Simulation summary

Formula & Symmetry & Method & Zero-point renormalisation (ZPR) of the bandgap using r2SCAN phonons [meV] & Vibrational correction to the static bandgap at 300 K from r2SCAN lattice dynamics [meV] & dE_g/dT near 300 K (r2SCAN phonons) [meV/K] \\
\hline
CsYCdSe3 & Cmcm & r2SCAN's harmonic phonons, and in part a learned potential's expansion of a structure that it relaxed and DFT didn't & -120 & -286 & -0.732 \\
Zn₃CdS₄ & I4̄2m & r2SCAN's harmonic phonons, and in part a learned potential's expansion of a structure that it relaxed and DFT didn't & -117 & -203 & -0.450 \\